Simulation summary

We ran r2SCAN molecular dynamics on the recoil ejection of SiH3 from the surface of Si(111), with one H on each top Si atom, then modified (added H: 6.9 per nm²) (COM kick to SiH3 along the outward normal, E_recoil = 3.853 eV, 1 Si-Si bond to slab, group's Si at depth 0.68 Å from topmost atom, A_cell = 1.15 nm², T = 0 K, one run) and found that its outward normal displacement Δz of SiH3 at 12.41 fs is 0.58 Å, its outward normal displacement Δz of SiH3 at 24.79 fs is 1.07 Å, its outward normal displacement Δz of SiH3 at 40.15 fs is 1.55 Å, its outward normal displacement Δz of SiH3 at 59.95 fs is 2.01 Å and its outward normal displacement Δz of SiH3 at 88.55 fs is 2.50 Å.
We ran transition-state theory on ωB97M-V//r2SCAN+rVV10 on the reaction [C4H10O3Si]H* + RuO4 → [C4H10O3Si]ORuO2(OH)* at a full inhibitor layer of butyltrihydroxysilane (bound by Si(nBu)(OH)3 → SiC4H11O3* + H*; 2.8 per nm²) on methylated amorphous SiO2 (a model of SiOCH), with 2.8 Si-CH3 and 1.4 OH per nm² (1.45 nm² cell, gas at 10 Pa) (remark: not checked against measurements; an unconfirmed saddle; its electronic state is in doubt; one patch of a glass that a learned potential made; the product can fall back, so it assumes a further step that takes 1 s; the slab may have a lower form; with estimated vibrations) and found that its log₁₀ of the net reaction rate per surface site (s⁻¹) at 150 °C, side reactions ignored is -6.1, its log₁₀ of the net reaction rate per surface site (s⁻¹) at 250 °C, side reactions ignored is -4.8 and its log₁₀ of the net reaction rate per surface site (s⁻¹) at 350 °C, side reactions ignored is -3.8.
We ran LAK on r2SCAN geometries on an O atom (bonded to 3 In and 1 Zn; 3.34 Å from the defect) at interstitial H (charge -1; as a hydroxyl; nearest metals In at 2.5 Å, Zn at 2.7 Å, In at 2.8 Å, In at 2.8 Å and In at 3.1 Å) in a-InGaZnO (In:Ga:Zn = 2:1:3) (remark: such values missed their lab check; a learned potential made the glass; it may ionize in a larger cell; metals trap two of the electrons, and in HSE06 such forms are almost never as stable as charge +1; includes a lasting rearrangement of the glass) and found that its ¹⁷O quadrupolar coupling constant C_Q is -3.78 MHz.
We ran r2SCAN ΔSCF on r2SCAN+rVV10 geometries on an N atom (in C11H24N3Zr; bonded to 2 C and Zr) of reacted ZrCp(NMe2)3 (turned into C11H24N3Zr (with H from the slab, on Ga and O)) on amorphous InGaZnO4 with 6.9 OH per nm² (coverage 0.86 per nm²) (remark: its lab check passed, but had no case like this; one small patch, and a learned potential made the glass; the surface is metastable, as it has a lower form; other products may be lower) and found that its N 1s BE (vs. E_vac of the adsorbate-free surface, one-point calibration to experiment) is 403.38 eV.
When Nb on C's site in 4H-SiC (P63mc) (4H polytype, quasi-cubic (k) C site, charge +1, Nb relaxed off the site, no free-carrier scattering, 1e20 defects/cm³, 300 K, relaxation-time approximation) is calculated with HSE06 (partly with r2SCAN force constants) + T-matrix and Boltzmann transport (remark: the same calculation in r2SCAN missed its lab check on dopants that give free carriers; the defect's scattering is probably a little low; from a small supercell, whose images affect the defect strongly), the phonon frequency f_50 at 50% of the accumulated κph is 2.1 THz and the MFP at the 50% point of the phonon thermal conductivity accumulation function is 2500 nm.
When oxygen vacancy in Ru(0001)/amorphous Al2O3/Ru(0001) capacitor stack (in amorphous Al2O3, 3.6 Å from the outermost electrode layer at interface 2, site with 3 Al nearest neighbours, areal density 10.5×10¹³ cm⁻²) is calculated with LAK (remark: one site in one model; unstable Bader basins), the electrons donated by the defect to the electrode (Bader) is 0.04.
We ran RPBE on 3-atom Ir cluster on the Rh(111) surface (putative global minimum, unreacted with the surface) (remark: the same calculation in r2SCAN+rVV10 missed its lab check) and found that its energy gain per atom on clustering of isolated adatoms (positive if clustering is favourable) is 0.72 eV, its single-atom removal energy, referenced to an isolated adatom on the surface is 1.30 eV, its E_form per atom (vs. bulk metal) is 1.37 eV and its average energy per atom needed to remove all atoms of the cluster from the surface to vacuum as free atoms is 5.16 eV.
We ran PW6B95-D3(BJ)//ωB97X-D3(BJ) on the ligand-exchange pathway from ZrCl4 + AlH(CH3)2 to ZrHCl3 + Al(CH3)2Cl in the gas phase (remark: not checked against measurements) and found that its H(products) − H(reactants) at 298 K is 28.6 kJ/mol.
When the nearest metal to an H on metal at interstitial H (charge -1) in amorphous indium-zinc oxide (1:1 In:Zn) is calculated with HSE06 on r2SCAN geometries (remark: such values missed their lab check, which had only other elements; a learned potential made the glass; some sites include a lasting rearrangement of the glass; most sites probably have a lower form), the ¹¹⁵In C_Q magnitude (mean of 6 In sites) is 278 MHz, the ¹¹⁵In nuclear quadrupole coupling constant C_Q (absolute value, minimum over 6 indium sites) is 154 MHz, the highest absolute value of C_Q(¹¹⁵In) across 6 sites occupied by indium is 435 MHz and the 1σ spread in the magnitude of C_Q(¹¹⁵In) across 6 In sites is 113 MHz.
We ran RPBE//rev-vdW-DF2 on Mo(CH2CHCHCH2)2* + O* -> Mo(CH2CHCHCH2)(CH2CHCCH2)* + OH* on Mo (110) (remark: this method puts whole depositions too far uphill) and found that its ΔrE for separately adsorbed species is 0.88 eV.
We ran RPBE on Cu occupying a Si site at the coincidence-site-lattice Σ5 (310)[001] symmetric tilt boundary in fluorite CoSi2 (one solute per 0.89 nm² of boundary area) (remark: not checked against measurements) and found that its solute binding energy at the most stable site relative to a substitutional site in bulk CoSi2, negative if bound is -1.04 eV.
When the reaction [C4H9S]* + Ru(EtCp)2 → EtCp* + [C4H9S]Ru(EtCp)* (Ru(EtCp)2 = bis(ethylcyclopentadienyl)ruthenium) at a full inhibitor layer of butanethiol (bound by BuSH + OH* → C4H9S* + H2O; 3.0 per nm²), less one molecule per cell, on hydroxylated monoclinic ZrO2 (-111) surface with a bridging OH density of 4.5 nm⁻² (supercell area 1.33 nm², p_gas = 10 Pa) is calculated with transition-state theory on r2SCAN+rVV10 (remark: not checked against measurements; from a constrained structure, not a true saddle; with estimated vibrations), the log10 of the pre-exponential factor for the reaction from the adsorbed state in s⁻¹ at 250 °C is 12.5 and the log10 k_fwd (k_fwd in s⁻¹, adsorbed reactant) at 250 °C is -7.6.